When Ta₄BC (I422) is calculated with r²SCAN (remark: doubtful), the mixing enthalpy with respect to I4/mcm Ta₂B and I4/mcm Ta₂C is -1.534 meV per atom.